Computed values

* Ca6SeTe2S3 [C2]: r2SCAN meta-GGA (remark: doubtful) mean electron mass 0.41 m_e
* chalcopyrite silver aluminum sulfide, -1.2% biaxial strain parallel to (001): r2SCAN meta-GGA (remark: without LO-TO splitting) top optical phonon 449 cm-1
* TlPSSe2 [Immm]: B3PW91 computed smallest direct gap 2.580 eV
* MgAgZn2Se4 [I-42m]: DFT (PBEsol) volume 23.9 Å³/atom
* BaInGe [C2/m]: HSE06 hybrid DFT density of states within about 0.2 eV of the Fermi level 0.104 states/eV per atom
* Sc6ZnGeN8 [P-42m]: DFT (PBEsol) computed band gap 1.79 eV
* YAg5 [F-43m]: BLYP bulk modulus 74 GPa
* MgZn5S3Se3 [P3m1]: r²SCAN+D3(BJ)-ATM mean electron mass 0.18 m_e
* ZnHfO3 [R3c], -0.75% uniaxial deformation along [1-100]: r2SCAN meta-GGA (remark: without LO-TO splitting) top optical phonon 761 cm-1
* SrCa3Rh6Zn2 [R3m]: PET-OMat-S (machine-learned potential) shear modulus (Hill average) 37.98 GPa, Young's modulus (Hill average) 100.8 GPa, highest zone-centre vibration of the computed cell 236.9 cm⁻¹, energy of mixing from Sr2Rh3Zn and Ca2Rh3Zn in the R-3m structure 4.131 meV/atom, Poisson's ratio (Hill average) 0.327, longitudinal speed of sound in a polycrystal 4.553 km/s
* Ba4SnSiO8 [Pm]: r²SCAN+rVV10 (remark: doubtful) hole mass (harmonic mean over directions) 4.644 m_e
* InBiCl6 [P312]: PET-MAD-S 1.6+D3(BJ) (machine-learned potential) volume 28.9 Å³/atom
* In7P6Sb [R3m], shear strain of +3% between the [1-100] and [11-20] directions: DFT (PBEsol) energy relative to the unstrained cell 2.111 meV/atom, shear stress 0.917 GPa
* BaVNiP2 [I-4m2], +1.6% biaxial strain parallel to (110): DFT (PBEsol) volume 19.1 Å³/atom
* HfTi3N2 [Imma]: DFT-LDA energy of formation -1.76 eV/atom
* W3Ru [Pm-3n]: HSE06 hybrid DFT computed band gap 0.00 eV